CaCuTe2 in P4/mmm, no. 123 was studied in DFT (PBEsol), where its softest optical mode frequency at q = 0 (negative if unstable) equals -41.71 cm⁻¹, its R(589 nm) equals 38.10 %, its n(589 nm) equals 3.102, its absorption index k at 589 nm equals 1.794, its n(193 nm) equals 1.440 and its absorption index k at 193 nm equals 1.967. Within SevenNet-l3i5 (machine-learned potential), NaUO4 in R-3m, no. 166 is found to have a softest optical mode frequency at q = 0 (negative if unstable) of 96.83 cm⁻¹. TaW2C in Cmmm, no. 65 was studied in DFT (PBEsol), where its softest optical mode frequency at q = 0 (negative if unstable) equals 96.94 cm⁻¹. Within DFT (PBEsol), Hf2CrAg in P4/mmm, no. 123 is found to have a softest optical mode frequency at q = 0 (negative if unstable) of 78.45 cm⁻¹. Mn4Fe8NiPd in C2, no. 5 was studied in MACE-MPA-0 (machine-learned potential), where its softest optical mode frequency at q = 0 (negative if unstable) equals 65.38 cm⁻¹. Sc4FeCo3 in P4/mmm, no. 123 was studied in SevenNet-l3i5 (machine-learned potential), where its softest optical mode frequency at q = 0 (negative if unstable) equals 54.31 cm⁻¹. Within MACE-MPA-0 (machine-learned potential), TaTi3O8 in R-3, no. 148 is found to have a softest optical mode frequency at q = 0 (negative if unstable) of -153.2 cm⁻¹. Within DFT (PBEsol), V4CoNi3Si4 in Pmm2, no. 25 is found to have a softest optical mode frequency at q = 0 (negative if unstable) of 94.72 cm⁻¹. TiNi2In in P4/mmm, no. 123 was studied in r2SCAN meta-GGA, where its softest optical mode frequency at q = 0 (negative if unstable) equals 109.0 cm⁻¹. LiBaYICl5 in P1 was studied in PET-OMat-S (machine-learned potential), where its softest optical mode frequency at q = 0 (negative if unstable) equals 44.57 cm⁻¹. Within MACE-MPA-0 (machine-learned potential), Y2MnNi4P3 in P-4m2, no. 115 is found to have a softest optical mode frequency at q = 0 (negative if unstable) of 101.0 cm⁻¹. Within PET-MAD-S 1.6+D3(BJ) (machine-learned potential), C2H10N2O5 in P2_12_12, no. 18 is found to have a softest optical mode frequency at q = 0 (negative if unstable) of 67.61 cm⁻¹. orthorhombic beryllium silicon nitride in Pna2_1, no. 33 was studied in DFT (PBEsol), where its softest optical mode frequency at q = 0 (negative if unstable) equals 287.4 cm⁻¹, its ⟨ε∞⟩ equals 4.599 and its long-wavelength index of refraction (isotropic average) equals 2.144. CrFeIr2 in Pmmm, no. 47 was studied in DFT (PBEsol), where its softest optical mode frequency at q = 0 (negative if unstable) equals 106.6 cm⁻¹. Within MACE-MPA-0 (machine-learned potential), Pt4Ni3Ga in I4/mmm is found to have a softest optical mode frequency at q = 0 (negative if unstable) of 71.17 cm⁻¹. Within MACE-MPA-0 (machine-learned potential), Ca2ReO4 in I4/mmm, no. 139 is found to have a softest optical mode frequency at q = 0 (negative if unstable) of -65.02 cm⁻¹. InIrLi2 in I4/mmm, no. 139 was studied in PET-OMat-S (machine-learned potential), where its softest optical mode frequency at q = 0 (negative if unstable) equals 101.2 cm⁻¹. Within PET-OMat-S (machine-learned potential), YCrNi4 in F-43m is found to have a softest optical mode frequency at q = 0 (negative if unstable) of 119.5 cm⁻¹. Within PET-OMat-S (machine-learned potential), Mo5Mn3 in P4/mmm, no. 123 is found to have a softest optical mode frequency at q = 0 (negative if unstable) of 57.26 cm⁻¹. Within DFT (PBEsol), CaCdZnSi2 in I-4m2 is found to have a softest optical mode frequency at q = 0 (negative if unstable) of -34.09 cm⁻¹. Within DFT (PBEsol), Pd5Au in P4/mmm, no. 123 is found to have a softest optical mode frequency at q = 0 (negative if unstable) of 64.17 cm⁻¹. Ru4Zn3Sn in I4/mmm was studied in SevenNet-0 (machine-learned potential), where its softest optical mode frequency at q = 0 (negative if unstable) equals 64.93 cm⁻¹. Within SevenNet-0 (machine-learned potential), LiP3O8 in C2/m, no. 12 is found to have a softest optical mode frequency at q = 0 (negative if unstable) of -105.6 cm⁻¹. CuHg2AlTe4 in Pmn2_1, no. 31 was studied in PET-OMAD-S+D3(BJ) (machine-learned potential), where its softest optical mode frequency at q = 0 (negative if unstable) equals 13.74 cm⁻¹.